Calculated properties

Cd2Zn3S4Se (Imm2) by DFT (r2SCAN) → energy of formation -0.88 eV per atom
Ti4CrN5 (titanium chromium nitride) (I4/mmm) by DFT (LDA) (remark: not the ground state; doubtful: it includes the strain energy of another functional's geometry) → energy of formation -1.92 eV per atom
P2WO8 (P-3m1), free-standing 2D crystal, 1L nanosheet by DFT (r2SCAN) (remark: doubtful: it includes the strain energy of another functional's geometry) → energy of formation -2.13 eV per atom
Ni-Al compound Ni7Al (I4/mmm) by GAM (remark: doubtful: it includes the strain energy of another functional's geometry) → energy of formation -0.18 eV per atom
Ti2CoAl (R3m) by MACE-MPA-0 (machine-learned potential) (remark: doubtful: it relaxed to a cell whose proportions differ from the given one's by over 8%) → energy of formation -0.07 eV per atom
CaCoSi (P4/nmm) by PET-OMat-S (machine-learned potential) → energy of formation -0.54 eV per atom
CdGeAsP (I2_12_12_1) by DFT (LDA) → energy of formation -0.06 eV per atom
Ti-Ir compound TiIr3 (P6_3/mmc) by hybrid DFT (HSE06) (remark: doubtful: it includes the strain energy of another functional's geometry) → energy of formation -0.80 eV per atom
Pt3S3TeSe2 (Cm) by r2SCAN+D3(BJ) → energy of formation -0.45 eV per atom
Li8Be4SnGe3 (lithium beryllium tin germanide) (P-43m) by DFT (PBEsol) → energy of formation -0.22 eV per atom
Sc3Se (scandium selenide) (I-4) by MACE-MPA-0 (machine-learned potential) → energy of formation -0.77 eV per atom
SnSiO4 (Pmmm) by DFT (LDA) (remark: doubtful: it includes the strain energy of another functional's geometry) → energy of formation -2.32 eV per atom